Formula, System, Functional, Remark, Result
amorphous In-Ga-Zn oxide (In:Ga:Zn = 2:3:1), "O atom (bonded to 4 In; 2.95 Å from the defect) at an O vacancy holding two H (charge +2; as one H on metal and a hydroxyl; the missing O was bonded to 1 In and 2 Ga; nearest metals Ga at 1.9 Å, In at 1.9 Å, Ga at 3.1 Å, Ga at 3.2 Å and Ga at 3.6 Å)", HSE06 on r²SCAN geometries, such values missed their lab check; a learned potential made the glass; includes a lasting rearrangement of the glass, quadrupole coupling C_Q of ¹⁷O 1.84 MHz
amorphous Ga2O3, "O atom (bonded to 3 Ga at 1.82 to 2.15 Å), defect-free, quenched sample 7", HSE06 on r²SCAN geometries, such values missed their lab check; a learned potential made the glass, quadrupole coupling C_Q of ¹⁷O 6.00 MHz
amorphous In-Ga-Zn-O (In:Ga:Zn = 1:4:1), "O atom (bonded to 1 In and 2 Ga; 3.02 Å from the defect) at an O vacancy (charge 0; the missing O was bonded to 1 In, 1 Ga and 1 Zn; nearest metals Ga at 1.5 Å, In at 1.8 Å, Zn at 2.5 Å, Ga at 3.3 Å and Ga at 3.5 Å)", r2SCAN, such values missed their lab check; a learned potential made the glass, quadrupole coupling C_Q of ¹⁷O 6.75 MHz; field-gradient asymmetry η 0.07
amorphous In-Ga-Zn oxide (In:Ga:Zn = 10:1:1), "O atom (bonded to 4 In; 2.46 Å from the defect) at an O vacancy holding one H (charge +1; as H on metal; the missing O was bonded to 3 In and 1 Zn; nearest metals In at 2.2 Å, In at 2.3 Å, Zn at 2.7 Å, In at 2.7 Å and Zn at 3.6 Å)", HSE06 on r²SCAN geometries, "such values missed their lab check; a learned potential made the glass; the sign means little, as η is near 1", quadrupole coupling C_Q of ¹⁷O -3.09 MHz
amorphous In-Zn oxide (In:Zn = 1:1), "O atom (bonded to 4 In; 3.34 Å from the defect) at an O vacancy with one H 2.3 Å away (charge -1; as H on metal; the missing O was bonded to 1 In and 3 Zn; the metals nearest to the vacant site are In at 1.5 Å, Zn at 1.7 Å, Zn at 1.9 Å, Zn at 2.4 Å and Zn at 3.4 Å)", r2SCAN, "such values missed their lab check; a learned potential made the glass; it may ionize in a larger cell; metals trap two of the electrons, and in HSE06 such forms are almost never as stable as charge +1", quadrupole coupling C_Q of ¹⁷O -2.08 MHz; field-gradient asymmetry η 0.35
a-GaZnO (Ga:Zn = 5:1), "O atom (neighbours Ga at 1.80 Å (which has 3 O), Ga at 1.93 Å (4 O), Ga at 1.99 Å (5 O); 2.01 Å from the defect) at an O vacancy holding one H (charge +1; as H on metal; the missing O was bonded to 3 Ga and 1 Zn; nearest metals Ga at 1.7 Å, Ga at 2.1 Å, Ga at 2.3 Å, Zn at 2.8 Å and Ga at 3.5 Å)", LAK on r²SCAN geometries, such values missed their lab check; a learned potential made the glass, quadrupole coupling C_Q of ¹⁷O 5.10 MHz; field-gradient asymmetry η 0.43
a-InZnO (In:Zn = 1:2), "O atom (bonded to 1 In and 3 Zn; 2.86 Å from the defect) at an O vacancy holding two H (charge +2; as one H on metal and a hydroxyl; the missing O was bonded to 2 In and 1 Zn; nearest metals Zn at 1.9 Å, In at 2.0 Å, In at 2.0 Å, In at 3.2 Å and Zn at 3.9 Å)", LAK on r²SCAN geometries, "such values missed their lab check; a learned potential made the glass; the sign means little, as η is near 1", quadrupole coupling C_Q of ¹⁷O -1.98 MHz
amorphous In-Ga-Zn oxide (In:Ga:Zn = 1:2:1), "O atom (bonded to 3 In and 1 Zn at 2.11 to 2.20 Å), defect-free, quenched sample 8", r2SCAN, such values missed their lab check; a learned potential made the glass, quadrupole coupling C_Q of ¹⁷O -1.92 MHz; field-gradient asymmetry η 0.83
amorphous In-Zn oxide (In:Zn = 5:1), "O atom (bonded to 3 In and 1 Zn; to 4 In without the defect; 3.36 Å from the defect) at interstitial H (charge -1; as a hydroxyl; nearest metals In at 2.6 Å, In at 2.7 Å, In at 2.7 Å, In at 3.0 Å and In at 3.1 Å)", HSE06 on r²SCAN geometries, "such values missed their lab check; a learned potential made the glass; it may ionize in a larger cell; metals trap two of the electrons, and in HSE06 such forms are almost never as stable as charge +1; includes a lasting rearrangement of the glass", quadrupole coupling C_Q of ¹⁷O -1.75 MHz
amorphous In-Ga-Zn-O (In:Ga:Zn = 3:2:1), "O atom (bonded to 3 In and 1 Ga at 1.91 to 2.45 Å), defect-free quenched configuration #7", HSE06 on r²SCAN geometries, "such values missed their lab check; a learned potential made the glass; the sign means little, as η is near 1", quadrupole coupling C_Q of ¹⁷O -4.16 MHz
amorphous In-Ga-Zn-O (In:Ga:Zn = 1:3:6), "O atom (bonded to 1 Ga and 3 Zn; 2.94 Å from the defect) at an O vacancy with one H 2.9 Å away (charge -1; as H on metal; the missing O was bonded to 1 Ga and 2 Zn; the metals nearest to the vacant site are Ga at 1.5 Å, Zn at 1.7 Å, Zn at 1.8 Å, Zn at 2.7 Å and Ga at 3.3 Å)", HSE06 on r²SCAN geometries, "such values missed their lab check; a learned potential made the glass; metals trap two of the electrons, and in HSE06 such forms are almost never as stable as charge +1", quadrupole coupling C_Q of ¹⁷O -2.34 MHz
amorphous In-Ga oxide (In:Ga = 2:1), "O atom (neighbours Ga at 1.93 Å (which has 5 O), In at 2.08 Å (5 O), Ga at 2.21 Å (4 O), In at 2.40 Å (6 O); 3.01 Å from the defect) at interstitial H (charge -1; as H on metal; nearest metals Ga at 1.6 Å, In at 2.1 Å, Ga at 3.0 Å, Ga at 3.1 Å and Ga at 3.4 Å)", LAK on r²SCAN geometries, "such values missed their lab check; a learned potential made the glass; usually not the lowest form at this charge; the sign means little, as η is near 1", quadrupole coupling C_Q of ¹⁷O -2.40 MHz; field-gradient asymmetry η 0.92
a-GaZnO (Ga:Zn = 2:1), "O atom (bonded to 2 Ga and 1 Zn; 3.95 Å from the defect) at an O vacancy (charge +2; the missing O was bonded to 2 Ga and 1 Zn; nearest metals Zn at 1.9 Å, Ga at 2.5 Å, Ga at 2.8 Å, Ga at 2.8 Å and Ga at 3.2 Å)", LAK on r²SCAN geometries, such values missed their lab check; a learned potential made the glass, quadrupole coupling C_Q of ¹⁷O 4.44 MHz
a-GaZnO (Ga:Zn = 1:2), "O atom (neighbours Ga at 1.89 Å (which has 4 O), Zn at 2.00 Å (4 O), Zn at 2.04 Å (3 O), Zn at 2.11 Å (5 O); 2.8 Å from the defect) at an O vacancy (charge +2; the missing O was bonded to 1 Ga and 3 Zn; nearest metals Zn at 2.1 Å, Zn at 2.3 Å, Zn at 2.5 Å, Ga at 3.1 Å and Zn at 3.3 Å)", LAK on r²SCAN geometries, such values missed their lab check; a learned potential made the glass; includes a lasting rearrangement of the glass, quadrupole coupling C_Q of ¹⁷O -4.09 MHz; field-gradient asymmetry η 0.49
low-density amorphous structure of InGaZnO4 at 5.24 grams per cubic centimetre, "O atom (bonded to 2 In, 1 Ga and 1 Zn; 3.46 Å from the defect) at an O vacancy holding one H (charge -1; as H on metal; the missing O was bonded to 1 In, 1 Ga and 1 Zn; nearest metals Ga at 1.5 Å, Zn at 1.7 Å, In at 2.3 Å, Zn at 3.0 Å and Zn at 3.3 Å)", r2SCAN, "such values missed their lab check; a learned potential made the glass; it may ionize in a larger cell; metals trap two of the electrons, and in HSE06 such forms are almost never as stable as charge +1; the sign means little, as η is near 1", quadrupole coupling C_Q of ¹⁷O 2.22 MHz; field-gradient asymmetry η 0.94
amorphous In-Ga-Zn oxide (In:Ga:Zn = 3:1:1), "O atom (bonded to 4 In; 3.41 Å from the defect) at an O vacancy (charge +2; the missing O was bonded to 2 In and 1 Ga; nearest metals Ga at 1.8 Å, In at 2.0 Å, In at 2.5 Å, In at 3.4 Å and Zn at 3.5 Å)", HSE06 on r²SCAN geometries, "such values missed their lab check; a learned potential made the glass; includes a lasting rearrangement of the glass; the sign means little, as η is near 1", quadrupole coupling C_Q of ¹⁷O 0.88 MHz
amorphous In-Ga-Zn-O (In:Ga:Zn = 1:3:2), "O atom (bonded to 2 Ga and 2 Zn; 2.78 Å from the defect) at interstitial H (charge +1; as a hydroxyl; nearest metals Zn at 2.3 Å, Ga at 2.3 Å, Zn at 2.8 Å, Ga at 2.9 Å and Ga at 3.0 Å)", r2SCAN, such values missed their lab check; a learned potential made the glass; includes a lasting rearrangement of the glass, quadrupole coupling C_Q of ¹⁷O -2.07 MHz; field-gradient asymmetry η 0.54
a-InGaO (In:Ga = 1:5), "O atom (bonded to 3 Ga; 3.49 Å from the defect) at an O vacancy (charge 0; the missing O was bonded to 3 Ga; nearest metals Ga at 1.5 Å, Ga at 1.6 Å, Ga at 2.1 Å, Ga at 3.3 Å and Ga at 3.4 Å)", r2SCAN, such values missed their lab check; a learned potential made the glass, quadrupole coupling C_Q of ¹⁷O 4.83 MHz; field-gradient asymmetry η 0.18
amorphous In-Ga-Zn-O (In:Ga:Zn = 2:1:3), "O atom (bonded to 4 Zn; 2.40 Å from the defect) at interstitial H (charge -1; as H on metal; nearest metals Zn at 1.6 Å, In at 1.9 Å, Zn at 2.4 Å, Zn at 2.5 Å and Ga at 2.9 Å)", HSE06 on r²SCAN geometries, such values missed their lab check; a learned potential made the glass; usually not the lowest form at this charge, quadrupole coupling C_Q of ¹⁷O -3.20 MHz
a-GaZnO (Ga:Zn = 1:5), "O atom (bonded to 3 Zn; to 1 Ga and 3 Zn without the defect; 3.71 Å from the defect) at interstitial H (charge +1; as a hydroxyl; nearest metals Zn at 2.6 Å, Zn at 2.6 Å, Zn at 2.7 Å, Zn at 3.1 Å and Ga at 3.4 Å)", LAK on r²SCAN geometries, such values missed their lab check; a learned potential made the glass; includes a lasting rearrangement of the glass, quadrupole coupling C_Q of ¹⁷O 4.55 MHz
amorphous In-Ga oxide (In:Ga = 1:2), "O atom (bonded to 1 In and 2 Ga at 1.86 to 2.13 Å), defect-free, quenched sample 8", HSE06 on r²SCAN geometries, such values missed their lab check; a learned potential made the glass, quadrupole coupling C_Q of ¹⁷O 5.56 MHz
a-InGaO (In:Ga = 1:1), "O atom (bonded to 2 In and 2 Ga; to 2 In and 1 Ga without the defect; 2.73 Å from the defect) at interstitial H (charge -1; as H on metal; nearest metals Ga at 1.8 Å, In at 2.1 Å, In at 2.3 Å, In at 3.0 Å and Ga at 3.3 Å)", r2SCAN, such values missed their lab check; a learned potential made the glass; usually not the lowest form at this charge, quadrupole coupling C_Q of ¹⁷O 4.66 MHz; field-gradient asymmetry η 0.30
amorphous form of In2O3, "O atom (bonded to 4 In; 3.26 Å from the defect) at interstitial H (charge -1; as a hydroxyl; nearest metals In at 2.7 Å, In at 2.8 Å, In at 2.9 Å, In at 3.2 Å and In at 3.7 Å)", LAK on r²SCAN geometries, "such values missed their lab check; a learned potential made the glass; metals trap two of the electrons, and in HSE06 such forms are almost never as stable as charge +1", quadrupole coupling C_Q of ¹⁷O -3.71 MHz
a-GaZnO (Ga:Zn = 1:1), "O atom (bonded to 2 Ga and 2 Zn at 1.85 to 2.32 Å), defect-free quenched configuration #8", HSE06 on r²SCAN geometries, such values missed their lab check; a learned potential made the glass, quadrupole coupling C_Q of ¹⁷O 4.76 MHz